Relaxed structures from a DFT study of a C dangling bond (backed by three Si, a C adatom over a second-layer C) near the interface of nitrided SiO2 on the polar faces of 4H-SiC

They can include metastable forms and reference structures, such as a clean host or a free molecule. Learned potentials proposed many of the starting structures, and made any amorphous part.

A reaction's end (C83H3N13O62Si122, charge +1, net moment 1 μB), relaxed in r2SCAN:
283
Lattice="11.0972 0 0 -0.4268 11.089 0 -0.4669 -0.38 26.8402" pbc="T T T"
C 7.982 0.706 0.535
C 2.019 2.062 0.712
C 6.336 6.52 0.748
C 3.28 7.291 0.685
C 0.203 7.953 0.677
C 10.124 2.944 0.79
N 4.999 1.382 0.917
C 1.21 5.062 0.858
N 8.369 8.791 0.881
N 5.4 9.572 0.86
N 2.444 10.255 0.938
N 10.538 10.976 0.893
N 7.088 3.613 0.965
N 4.187 4.288 0.969
N 9.244 5.829 1.002
Si 7.098 10.014 1.24
Si 1.571 0.329 1.35
Si 9.723 1.141 1.296
Si 6.676 1.907 1.335
Si 5.022 7.857 1.266
Si 1.988 8.555 1.319
Si 10.04 9.293 1.282
Si 4.133 10.763 1.348
Si 3.751 2.592 1.35
Si 0.757 3.336 1.415
Si 8.771 4.14 1.417
Si 5.836 4.782 1.424
Si 2.939 5.519 1.416
Si 8.043 7.081 1.393
Si -0.164 6.254 1.453
C 1.571 0.382 3.245
C 9.677 1.139 3.207
C 6.703 1.862 3.233
C 4.987 7.778 3.189
C 1.986 8.502 3.222
C 10.119 9.244 3.203
C 7.122 10.033 3.177
C 4.136 10.739 3.242
C 3.707 2.596 3.253
C 0.739 3.339 3.287
C 8.824 4.094 3.29
C 5.849 4.834 3.295
C 2.876 5.569 3.288
C -0.126 6.293 3.308
C 7.973 7.063 3.272
Si 6.692 8.303 3.847
Si 3.705 9.01 3.849
Si 8.83 10.492 3.831
Si 6.272 0.146 3.863
Si 3.281 0.874 3.877
Si 0.293 1.61 3.87
Si 8.399 2.359 3.874
Si 5.421 3.095 3.884
Si 2.448 3.835 3.899
Si 10.539 4.567 3.907
Si 7.55 5.334 3.909
Si 4.577 6.069 3.893
Si 1.585 6.79 3.893
Si 9.683 7.542 3.891
Si 0.715 9.743 3.858
C 8.828 10.486 5.745
C 6.271 0.144 5.772
C 3.284 0.879 5.781
C 0.292 1.613 5.771
C 8.403 2.359 5.773
C 5.428 3.1 5.779
C 2.441 3.841 5.789
C 10.539 4.577 5.791
C 7.55 5.331 5.795
C 4.573 6.07 5.788
C 1.58 6.794 5.79
C 9.68 7.54 5.783
C 6.687 8.289 5.763
C 3.705 9.009 5.764
C 0.72 9.741 5.766
Si 1.574 0.376 6.372
Si 9.677 1.119 6.37
Si 6.699 1.866 6.402
Si 3.726 2.609 6.388
Si 0.726 3.347 6.383
Si 8.824 4.091 6.392
Si 5.845 4.831 6.409
Si 2.87 5.57 6.404
Si -0.136 6.31 6.396
Si 7.97 7.056 6.405
Si 4.988 7.79 6.406
Si 2.002 8.515 6.398
Si 10.106 9.259 6.386
Si 7.121 10.003 6.393
Si 4.14 10.734 6.39
C 1.576 0.376 8.284
C 9.673 1.118 8.258
C 6.696 1.87 8.3
C 3.734 2.614 8.276
C 0.723 3.353 8.271
C 8.819 4.096 8.271
C 5.84 4.83 8.305
C 2.87 5.569 8.292
C -0.141 6.317 8.28
C 7.972 7.053 8.305
C 4.985 7.787 8.307
C 1.999 8.511 8.306
C 10.106 9.259 8.289
C 7.12 10.001 8.298
C 4.142 10.736 8.299
Si 2.032 2.126 8.827
Si 10.937 -0.108 8.87
Si 7.972 0.636 8.927
Si 4.993 1.375 8.934
Si 10.083 2.851 8.854
Si 7.122 3.601 8.927
Si 4.14 4.337 8.942
Si 1.155 5.108 8.884
Si 9.257 5.814 8.922
Si 6.264 6.555 8.938
Si 0.284 8.027 8.937
Si 8.4 8.776 8.935
Si 5.417 9.501 8.946
Si 2.449 10.22 8.894
Si 3.285 7.284 8.951
C 2.046 2.113 10.718
C 10.081 2.847 10.711
C -0.142 -0.099 10.81
C 7.984 0.642 10.829
C 4.985 1.373 10.84
C 7.128 3.605 10.824
C 1.155 5.111 10.753
C 9.261 5.811 10.826
C 6.264 6.555 10.837
C 0.274 8.027 10.85
C 8.411 8.789 10.836
C 4.136 4.33 10.857
C 3.269 7.284 10.863
C 5.404 9.499 10.857
C 2.434 10.224 10.855
Si 1.581 0.4 11.008
Si 0.71 3.354 11.163
Si 9.694 1.166 11.438
Si 6.698 1.883 11.448
Si 8.85 4.078 11.431
Si 7.979 7.054 11.441
Si 3.715 2.606 11.486
Si 5.857 4.831 11.477
Si 2.839 5.55 11.489
Si -0.134 6.287 11.481
Si 4.978 7.761 11.502
Si 1.966 8.488 11.505
Si 10.116 9.268 11.489
Si 7.116 10.009 11.466
Si 4.146 10.746 11.493
C 0.746 3.305 12.899
C 9.725 1.173 13.325
C 6.684 1.89 13.318
C 8.891 4.059 13.345
C 7.989 7.062 13.305
C 3.681 2.606 13.401
C 5.894 4.837 13.386
C 2.825 5.514 13.416
C -0.136 6.267 13.423
C 4.962 7.732 13.423
C 1.956 8.494 13.387
C 10.118 9.314 13.4
C 7.111 10.016 13.354
C 4.118 10.723 13.392
Si 8.409 2.367 13.931
Si 2.23 3.762 13.894
Si -0.402 4.426 13.88
Si 7.646 5.334 13.926
Si 6.267 0.169 13.977
Si 0.312 1.857 13.961
Si 5.436 3.138 14.01
Si 9.663 7.578 13.974
Si 6.694 8.269 13.985
Si 3.672 8.979 13.961
Si 8.812 10.555 13.954
Si 3.367 0.909 14.137
Si 4.55 5.97 14.061
Si 1.556 6.715 14.098
C 1.551 0.446 14.185
Si 0.7 9.69 14.178
C 0.69 3.395 15.129
H 1.518 0.493 15.294
O 7.92 5.431 15.54
H 6.707 8.263 15.466
O 8.44 2.196 15.566
O 3.463 8.901 15.579
O 8.62 10.742 15.592
N 6.375 0.42 15.714
O 3.767 1.003 15.728
O 4.547 5.68 15.696
N 9.493 7.731 15.684
N 5.448 3.134 15.764
N 1.629 6.708 15.872
N 0.73 9.299 15.896
Si 7.997 0.758 16.216
Si 2.14 8.333 16.343
Si 5.184 1.506 16.357
Si 8.973 6.27 16.443
Si 5.02 4.509 16.748
O 10.332 5.376 16.691
Si -0.634 8.681 16.764
Si 0.601 6.148 17.193
O 6.114 5.187 17.735
O 7.981 0.874 17.79
O 3.915 3.916 17.817
O 8.234 6.738 17.768
O 0.015 7.572 17.759
O 2.631 8.28 17.854
O 9.748 9.609 17.874
O 5.048 1.576 17.968
Si 6.88 6.353 18.549
O 1.155 5.568 18.623
O 5.978 7.691 18.686
O 0.307 0.591 18.799
Si 4.028 2.591 18.765
O 2.578 1.901 18.911
Si 10.022 10.435 19.238
Si 7.645 0.388 19.293
O 2.075 10.341 19.313
O 6.047 10.346 19.318
Si 2.492 8.783 19.373
Si 1.757 0.676 19.529
Si 5.558 8.843 19.747
O 9.025 -0.24 19.812
O 7.431 5.813 19.958
Si 0.687 6.319 20.033
O 3.97 8.762 20.014
O 7.414 1.733 20.149
O 10.145 6.193 20.124
O 1.45 7.774 20.107
O 4.596 2.852 20.242
O -0.364 9.776 20.573
Si 8.805 5.515 20.767
O 8.923 3.889 20.877
O 1.468 0.817 21.131
O 6.266 8.45 21.138
Si 7.915 2.708 21.356
O 1.19 5.599 21.4
Si 5.117 2.628 21.754
Si 0.23 10.661 21.823
O 6.543 3.384 21.916
O 5.417 1.076 22.142
O 8.577 6.142 22.23
O 7.614 10.426 22.171
O 8.648 1.84 22.513
Si 6.619 9.207 22.505
O 10.549 0.073 22.752
O 3.981 3.126 22.773
O 1.268 9.894 22.804
Si 8.992 0.333 23.002
Si 1.291 5.767 23
O 5.308 9.808 23.226
O 2.348 6.913 23.433
Si 5.277 0.234 23.518
Si 7.725 6.611 23.497
O 7.333 8.165 23.467
O 1.823 4.37 23.588
O 6.392 5.706 23.661
O -0.102 6.132 23.726
O 3.721 0.218 23.88
Si 3.184 3.663 24.059
Si 2.037 10.351 24.162
O 8.651 0.018 24.574
O 4.585 7.318 24.7
O 6.15 0.859 24.756
O 4.201 4.68 24.801
Si 5.296 5.863 24.826
O 8.629 6.531 24.817
Si 2.986 7.517 24.781
O 2.564 9.05 24.939
O 1.502 0.126 25.127
O 2.656 2.526 25.084
Si 10.123 6.053 25.085
O -0.056 2.158 25.202
O 8.264 2.374 25.343
Si 7.607 0.866 25.494
O 9.985 4.472 25.459
Si 1.42 1.649 25.674
Si 9.732 2.914 25.807
O 2.517 6.693 26.113
O -0.29 7.148 26.111
O 6.138 5.869 26.202
H 0.788 4.686 26.608

A reaction's end (C83H3N13O62Si122, charge +1, net moment 1 μB), relaxed in r2SCAN:
283
Lattice="11.0972 0 0 -0.4268 11.089 0 -0.4669 -0.38 26.8402" pbc="T T T"
C 7.986 0.702 0.543
C 2.026 2.059 0.713
C 3.284 7.285 0.689
C 0.209 7.946 0.682
C 10.129 2.94 0.795
C 6.34 6.513 0.752
N 5.005 1.377 0.925
C 1.215 5.057 0.863
N 8.375 8.786 0.888
N 5.406 9.567 0.867
N 2.45 10.25 0.943
N 10.543 10.971 0.898
N 7.094 3.607 0.973
N 4.192 4.283 0.974
N 9.249 5.823 1.009
Si 7.104 10.009 1.247
Si 9.728 1.136 1.301
Si 6.681 1.901 1.345
Si 5.028 7.855 1.274
Si 1.994 8.554 1.327
Si 10.046 9.29 1.289
Si 1.576 0.326 1.354
Si 3.756 2.587 1.356
Si 0.763 3.33 1.42
Si 8.777 4.134 1.425
Si 5.841 4.775 1.431
Si 2.944 5.512 1.422
Si 8.049 7.076 1.399
Si 4.139 10.759 1.356
Si -0.158 6.247 1.461
C 1.579 0.377 3.249
C 9.684 1.133 3.212
C 6.71 1.855 3.242
C 4.993 7.771 3.195
C 1.993 8.495 3.227
C 10.127 9.237 3.208
C 7.129 10.028 3.184
C 4.143 10.732 3.249
C 3.713 2.59 3.258
C 0.746 3.333 3.291
C 8.831 4.087 3.297
C 5.855 4.827 3.301
C 2.882 5.562 3.294
C -0.119 6.286 3.316
C 7.979 7.056 3.278
Si 8.837 10.488 3.841
Si 6.276 0.14 3.874
Si 3.287 0.87 3.888
Si 0.299 1.605 3.881
Si 8.406 2.353 3.885
Si 5.426 3.089 3.895
Si 2.453 3.828 3.909
Si 10.547 4.56 3.918
Si 7.556 5.327 3.917
Si 4.582 6.062 3.901
Si 1.59 6.785 3.904
Si 9.69 7.538 3.901
Si 6.699 8.298 3.856
Si 3.71 9.007 3.86
Si 0.721 9.74 3.87
C 6.277 0.136 5.78
C 3.292 0.871 5.786
C 0.302 1.605 5.776
C 8.413 2.349 5.782
C 5.434 3.091 5.788
C 2.449 3.832 5.796
C 10.55 4.567 5.8
C 7.559 5.322 5.801
C 4.582 6.061 5.792
C 1.589 6.789 5.797
C 9.689 7.535 5.791
C 6.696 8.281 5.768
C 3.712 9.002 5.771
C 0.728 9.734 5.772
C 8.838 10.478 5.752
Si 1.584 0.368 6.396
Si 9.692 1.107 6.391
Si 6.709 1.856 6.413
Si 3.73 2.597 6.409
Si 0.739 3.332 6.405
Si 8.836 4.081 6.404
Si 5.855 4.821 6.418
Si 2.879 5.56 6.413
Si -0.125 6.3 6.408
Si 7.981 7.046 6.415
Si 4.997 7.78 6.415
Si 2.01 8.51 6.42
Si 10.12 9.255 6.408
Si 7.131 9.995 6.403
Si 4.144 10.726 6.41
C 1.585 0.365 8.279
C 9.69 1.104 8.273
C 6.707 1.863 8.306
C 3.734 2.604 8.29
C 0.737 3.337 8.288
C 8.828 4.089 8.279
C 5.849 4.822 8.309
C 2.879 5.562 8.294
C -0.133 6.309 8.287
C 7.982 7.045 8.31
C 4.993 7.778 8.309
C 2.006 8.512 8.321
C 10.12 9.26 8.305
C 7.128 9.995 8.3
C 4.14 10.727 8.309
Si -0.114 -0.107 8.937
Si 7.989 0.627 8.936
Si 5 1.364 8.942
Si 2.037 2.078 8.891
Si 10.096 2.836 8.869
Si 7.134 3.591 8.938
Si 1.167 5.094 8.893
Si 9.27 5.803 8.936
Si 6.275 6.545 8.947
Si 8.415 8.77 8.942
Si 5.423 9.493 8.949
Si 4.148 4.326 8.951
Si 3.291 7.278 8.96
Si 0.294 8.02 8.955
Si 2.433 10.234 8.958
C 10.086 2.838 10.719
C -0.109 -0.095 10.842
C 7.988 0.635 10.833
C 4.992 1.368 10.836
C 2.046 2.069 10.753
C 7.139 3.6 10.833
C 1.165 5.11 10.755
C 9.272 5.803 10.838
C 6.275 6.547 10.842
C 8.415 8.782 10.836
C 5.414 9.486 10.849
C 4.148 4.331 10.859
C 3.28 7.273 10.866
C 0.279 8.019 10.863
C 2.424 10.232 10.868
Si 0.729 3.34 11.161
Si 9.707 1.148 11.447
Si 8.864 4.069 11.449
Si 7.988 7.052 11.448
Si 1.588 0.398 11.514
Si 6.698 1.878 11.452
Si 3.703 2.605 11.474
Si 5.864 4.826 11.49
Si 2.843 5.544 11.501
Si -0.123 6.28 11.5
Si 4.984 7.755 11.504
Si 1.982 8.499 11.498
Si 10.117 9.285 11.487
Si 7.118 10.003 11.465
Si 4.138 10.73 11.473
C 0.737 3.329 12.885
C 9.727 1.173 13.343
C 6.685 1.887 13.317
C 7.999 7.061 13.31
C 7.111 10.012 13.349
C 3.69 2.614 13.379
C 8.904 4.051 13.365
C 5.906 4.834 13.4
C 2.826 5.505 13.435
C 4.97 7.726 13.423
C 1.969 8.487 13.379
C 10.114 9.315 13.393
C 4.138 10.715 13.36
C 1.593 0.418 13.5
C -0.126 6.254 13.451
Si 0.358 1.842 13.914
Si 8.406 2.362 13.941
Si 2.212 3.74 13.906
Si -0.373 4.386 13.919
Si 7.664 5.335 13.939
Si 3.683 8.987 13.943
Si 6.255 0.164 13.962
Si 3.334 0.891 14.022
Si 5.423 3.132 14.006
Si 9.676 7.588 13.973
Si 6.699 8.268 13.987
Si 8.804 10.557 13.96
Si 4.552 5.967 14.07
Si 1.567 6.737 14.1
Si 0.718 9.746 14.087
C 0.735 3.302 15.209
O 7.956 5.457 15.55
H 6.71 8.266 15.467
O 3.64 0.974 15.643
O 8.391 2.194 15.578
O 3.487 8.949 15.564
O 8.554 10.742 15.592
N 6.302 0.414 15.702
O 4.552 5.683 15.706
N 9.504 7.784 15.68
N 5.377 3.109 15.762
N 0.738 9.433 15.829
N 1.637 6.802 15.872
Si 7.924 0.757 16.214
Si 5.059 1.47 16.312
H 0.72 3.276 16.297
Si 2.137 8.444 16.313
Si 8.99 6.327 16.448
Si 5.014 4.502 16.75
O 10.364 5.451 16.701
Si -0.623 8.785 16.715
Si 0.615 6.261 17.192
O 6.131 5.179 17.719
O 0.033 7.691 17.732
O 7.915 0.871 17.789
O 3.916 3.936 17.841
O 8.228 6.779 17.767
O 2.598 8.426 17.836
O 9.758 9.7 17.837
O 4.909 1.524 17.925
Si 6.878 6.354 18.54
O 1.165 5.659 18.613
O 5.959 7.679 18.699
O 0.284 0.655 18.837
Si 3.997 2.597 18.77
O 2.517 1.994 18.98
Si 10.012 10.476 19.231
Si 7.621 0.387 19.297
O 6.027 10.343 19.338
Si 2.472 8.857 19.377
O 2.078 10.425 19.381
Si 1.724 0.743 19.583
O 9.005 -0.241 19.805
Si 5.538 8.838 19.756
O 7.439 5.809 19.945
Si 0.687 6.375 20.035
O 3.949 8.776 20.011
O 10.147 6.215 20.121
O 1.433 7.837 20.102
O 7.412 1.738 20.153
O 4.633 2.82 20.228
O -0.374 9.805 20.564
Si 8.81 5.522 20.761
O 8.931 3.895 20.879
O 1.418 0.861 21.183
O 6.234 8.442 21.153
Si 7.923 2.712 21.356
O 1.2 5.645 21.394
Si 5.131 2.619 21.75
Si 0.211 10.666 21.835
O 6.552 3.384 21.923
O 5.432 1.072 22.155
O 8.578 6.148 22.224
O 7.588 10.43 22.166
O 8.66 1.836 22.509
Si 6.603 9.206 22.512
O 10.526 0.032 22.782
O 3.986 3.122 22.759
O 1.264 9.896 22.8
Si 8.972 0.325 23.005
Si 1.299 5.779 22.996
O 5.303 9.806 23.255
O 2.356 6.918 23.442
Si 5.275 0.236 23.532
Si 7.73 6.616 23.495
O 7.336 8.169 23.467
O 1.831 4.372 23.561
O 6.398 5.709 23.666
O -0.093 6.132 23.731
O 3.715 0.224 23.876
Si 3.187 3.662 24.043
Si 2.034 10.353 24.158
O 8.624 0.011 24.575
O 4.591 7.318 24.714
O 6.135 0.867 24.777
O 4.201 4.68 24.79
Si 5.299 5.86 24.828
O 8.636 6.534 24.814
Si 2.993 7.523 24.788
O 2.568 9.055 24.94
O 1.503 0.126 25.128
O 2.652 2.532 25.075
Si 10.128 6.051 25.086
O -0.055 2.157 25.206
O 8.265 2.371 25.35
Si 7.598 0.867 25.504
O 9.986 4.47 25.463
Si 1.423 1.65 25.672
Si 9.733 2.911 25.812
O 2.522 6.698 26.12
O -0.284 7.145 26.118
O 6.137 5.857 26.209
H 0.792 4.681 26.613

A reaction's end (C83H3N13O62Si122, charge +1, net moment 1 μB), relaxed in r2SCAN:
283
Lattice="11.0972 0 0 -0.4268 11.089 0 -0.4669 -0.38 26.8402" pbc="T T T"
C 7.991 0.701 0.545
C 2.032 2.058 0.715
C 3.291 7.287 0.693
C 0.214 7.947 0.686
C 10.135 2.939 0.797
C 6.347 6.514 0.755
N 5.01 1.378 0.926
C 1.22 5.057 0.866
N 8.38 8.786 0.89
N 5.411 9.566 0.868
N 2.454 10.25 0.944
N 10.549 10.971 0.901
N 7.101 3.607 0.975
N 4.199 4.284 0.976
N 9.256 5.823 1.009
Si 9.734 1.135 1.306
Si 6.687 1.902 1.349
Si 5.033 7.852 1.275
Si 1.999 8.55 1.328
Si 10.051 9.288 1.293
Si 7.109 10.008 1.251
Si 1.582 0.325 1.359
Si 3.762 2.588 1.36
Si 0.769 3.331 1.424
Si 8.783 4.135 1.429
Si 5.848 4.776 1.435
Si 2.95 5.514 1.425
Si 8.055 7.075 1.402
Si 4.144 10.758 1.358
Si -0.153 6.249 1.464
C 9.689 1.134 3.216
C 6.715 1.857 3.245
C 4.999 7.772 3.197
C 1.997 8.498 3.23
C 10.131 9.239 3.213
C 7.134 10.029 3.186
C 4.147 10.734 3.25
C 1.582 0.379 3.253
C 3.717 2.591 3.261
C 0.75 3.334 3.296
C 8.837 4.087 3.301
C 5.861 4.827 3.305
C 2.887 5.563 3.296
C -0.114 6.287 3.32
C 7.986 7.056 3.281
Si 8.843 10.488 3.843
Si 6.281 0.14 3.873
Si 3.291 0.87 3.889
Si 0.304 1.605 3.884
Si 8.412 2.353 3.887
Si 5.43 3.088 3.897
Si 2.458 3.829 3.911
Si 10.553 4.561 3.921
Si 7.563 5.327 3.919
Si 4.588 6.063 3.901
Si 1.596 6.787 3.904
Si 9.696 7.538 3.902
Si 6.705 8.298 3.854
Si 3.715 9.006 3.857
Si 0.727 9.74 3.871
C 6.28 0.138 5.779
C 3.294 0.874 5.789
C 0.305 1.61 5.784
C 8.417 2.352 5.787
C 5.434 3.092 5.793
C 2.451 3.835 5.802
C 10.555 4.569 5.807
C 7.565 5.323 5.806
C 4.584 6.064 5.794
C 1.593 6.793 5.8
C 9.695 7.538 5.795
C 6.701 8.283 5.768
C 3.716 9.005 5.769
C 0.732 9.741 5.776
C 8.842 10.484 5.757
Si 1.587 0.375 6.398
Si 9.695 1.114 6.394
Si 6.711 1.859 6.407
Si 3.728 2.599 6.41
Si 0.74 3.336 6.408
Si 8.841 4.082 6.405
Si 5.856 4.824 6.411
Si 2.879 5.565 6.41
Si -0.121 6.305 6.407
Si 7.984 7.051 6.409
Si 5 7.786 6.405
Si 2.013 8.517 6.412
Si 10.122 9.261 6.404
Si 7.134 10 6.397
Si 4.146 10.729 6.402
C 1.589 0.374 8.292
C 9.697 1.112 8.286
C 6.711 1.862 8.303
C 3.73 2.603 8.303
C 0.741 3.341 8.303
C 8.837 4.086 8.292
C 5.853 4.823 8.305
C 2.879 5.565 8.3
C -0.125 6.31 8.295
C 7.986 7.048 8.308
C 4.999 7.781 8.302
C 2.011 8.518 8.316
C 10.124 9.265 8.304
C 7.133 9.998 8.299
C 4.143 10.728 8.306
Si -0.112 -0.103 8.934
Si 7.993 0.632 8.93
Si 5.004 1.364 8.926
Si 2.028 2.088 8.904
Si 10.109 2.841 8.883
Si 7.132 3.592 8.922
Si 4.151 4.33 8.936
Si 1.167 5.093 8.896
Si 9.271 5.81 8.923
Si 6.277 6.55 8.931
Si 3.295 7.288 8.94
Si 0.298 8.03 8.939
Si 8.417 8.776 8.93
Si 5.425 9.499 8.934
Si 2.435 10.241 8.949
C -0.104 -0.095 10.846
C 8 0.639 10.834
C 5.002 1.362 10.825
C 2.032 2.083 10.8
C 10.109 2.842 10.763
C 7.136 3.597 10.82
C 1.169 5.106 10.783
C 9.273 5.808 10.833
C 6.279 6.549 10.833
C 3.288 7.283 10.849
C 8.418 8.784 10.831
C 5.418 9.49 10.839
C 4.153 4.332 10.851
C 0.285 8.03 10.853
C 2.425 10.238 10.868
Si 0.736 3.347 11.224
Si 6.708 1.872 11.434
Si 3.728 2.597 11.437
Si 8.852 4.071 11.413
Si 7.989 7.057 11.43
Si 7.12 10.003 11.446
Si 1.586 0.391 11.521
Si 9.72 1.137 11.454
Si 5.871 4.828 11.466
Si 2.867 5.563 11.465
Si -0.123 6.303 11.467
Si 4.995 7.76 11.481
Si 1.992 8.501 11.477
Si 10.118 9.286 11.473
Si 4.143 10.726 11.457
C 0.794 3.518 12.99
C 9.726 1.154 13.346
C 6.698 1.881 13.307
C 3.739 2.583 13.345
C 8.858 4.048 13.333
C 7.994 7.065 13.298
C 7.097 10.006 13.332
C 5.905 4.835 13.387
C 2.869 5.546 13.407
C -0.135 6.304 13.429
C 4.979 7.733 13.408
C 1.979 8.469 13.365
C 10.11 9.32 13.39
C 4.138 10.712 13.352
C 1.6 0.389 13.495
Si 2.436 3.793 13.824
Si 8.409 2.341 13.936
Si 10.559 4.538 13.851
Si 7.639 5.348 13.922
Si 3.691 8.982 13.931
Si 6.253 0.16 13.951
Si 3.336 0.87 14.015
Si 5.461 3.127 13.995
Si 9.656 7.613 13.964
Si 6.697 8.271 13.973
Si 8.773 10.533 13.952
Si 4.587 5.992 14.06
Si 1.579 6.736 14.09
Si 0.732 9.704 14.075
Si 0.248 1.441 14.313
C 0.729 3.307 14.487
O 7.964 5.443 15.528
H 6.71 8.26 15.453
O 3.628 0.987 15.634
O 8.398 2.18 15.572
O 3.499 8.932 15.553
O 8.503 10.705 15.582
N 6.288 0.418 15.69
H 0.087 0.959 15.703
N 5.378 3.111 15.748
O 4.563 5.687 15.693
N 9.5 7.772 15.672
N 0.753 9.388 15.816
N 1.658 6.768 15.858
Si 7.909 0.745 16.21
Si 5.053 1.473 16.303
Si 2.154 8.413 16.303
Si 9.006 6.302 16.429
O 10.393 5.411 16.618
Si 5.021 4.503 16.743
Si -0.61 8.757 16.708
Si 0.629 6.221 17.173
O 6.141 5.176 17.707
O 0.025 7.641 17.71
O 7.909 0.866 17.782
O 3.921 3.934 17.829
O 8.267 6.724 17.767
O 2.602 8.389 17.826
O 9.789 9.682 17.829
O 4.913 1.527 17.914
Si 6.899 6.34 18.537
O 1.159 5.626 18.602
O 5.996 7.678 18.681
O 0.292 0.643 18.834
Si 4.001 2.595 18.766
O 2.526 1.978 18.966
Si 10.025 10.461 19.228
Si 7.625 0.375 19.292
O 6.026 10.337 19.326
Si 2.48 8.836 19.364
O 2.086 10.404 19.356
Si 1.737 0.726 19.573
Si 5.553 8.827 19.743
O 9.007 -0.268 19.781
O 7.443 5.796 19.946
Si 0.689 6.353 20.028
O 3.962 8.749 19.988
O 7.424 1.724 20.149
O 10.149 6.198 20.112
O 1.435 7.816 20.08
O 4.636 2.818 20.221
O -0.365 9.796 20.562
Si 8.815 5.507 20.763
O 8.938 3.881 20.872
O 6.246 8.437 21.141
O 1.441 0.842 21.173
Si 7.928 2.701 21.355
O 1.202 5.638 21.391
Si 5.134 2.616 21.747
Si 0.221 10.659 21.835
O 6.556 3.38 21.91
O 5.439 1.069 22.148
O 8.584 6.134 22.223
O 7.604 10.42 22.158
O 8.659 1.828 22.509
Si 6.615 9.199 22.504
O 10.535 0.038 22.771
O 3.988 3.119 22.752
O 1.269 9.888 22.802
Si 8.979 0.318 23.006
Si 1.302 5.774 22.997
O 5.312 9.802 23.239
O 2.357 6.915 23.44
Si 5.283 0.231 23.526
Si 7.736 6.605 23.496
O 7.344 8.158 23.456
O 1.836 4.367 23.555
O 6.404 5.699 23.665
O -0.091 6.125 23.729
O 3.723 0.218 23.865
Si 3.191 3.657 24.041
Si 2.043 10.348 24.16
O 8.63 0.001 24.573
O 4.597 7.312 24.7
O 6.146 0.859 24.769
O 4.208 4.673 24.784
Si 5.305 5.855 24.829
O 8.642 6.529 24.812
Si 2.999 7.516 24.788
O 2.58 9.051 24.936
O 1.511 0.124 25.125
O 2.657 2.526 25.07
Si 10.134 6.047 25.091
O -0.049 2.152 25.206
O 8.274 2.362 25.347
Si 7.606 0.859 25.506
O 9.99 4.465 25.461
Si 1.429 1.647 25.676
Si 9.739 2.907 25.816
O 2.53 6.694 26.118
O -0.281 7.141 26.118
O 6.141 5.856 26.208
H 0.798 4.683 26.616
